Simulation summary

K2PdF3Cl (space group Amm2, #38) was studied in HSE, where its calculated bandgap equals 3.47 eV.

Within MS0, CsRbCa2As2 (space group P4mm) (on the lattice of CsRbCa2P2) is found to have a calculated bandgap of 2.10 eV.

Within DFT-LDA, NaO2Cl (space group C2/c, #15) (under uniaxial strain of +1% in the [001] direction, other dimensions fixed) is found to have a calculated bandgap of 2.16 eV.

Within HSE, Y4Se3S3 (space group Pmc21, #26) (cell parameters taken from La4Se3S3) (remark: doubtful: a control may not isolate what it is meant to, or may not be quite as described) is found to have a calculated bandgap of 1.92 eV.

Cd6Te5Se (space group P31m, #157) was studied in r²SCAN, where its calculated bandgap equals 1.11 eV.

Within PBE0+SOC, Ga7Sb5As2 (space group R3m) (at 2 GPa) is found to have a calculated bandgap of 0.65 eV.

Mg3HgSe4 (space group P-43m, #215) was studied in r2SCAN0, where its calculated bandgap equals 3.18 eV.

K2SnF6 (potassium hexafluorostannate) (space group P-31m, #162) was studied in r2SCAN+D3(BJ)-ATM, where its calculated bandgap equals 6.50 eV.

WRuAl2 (space group Ama2, #40) (cell parameters taken from WRuIr2) was studied in r²SCAN, where its calculated bandgap equals 0.00 eV.

Within r2SCAN+SOC, Ga2Se2Te (space group Immm, #71) is found to have a calculated bandgap of 0.00 eV.

ZrTeS4 (space group P2/m, #10) (+3.6% shear, axes [100] and [010]) was studied in r²SCAN, where its calculated bandgap equals 1.19 eV.

Within SCAN+rVV10, HfSeTe (space group P3m1, #156) (biaxially strained by +3% in the (0001) plane) is found to have a calculated bandgap of 0.35 eV.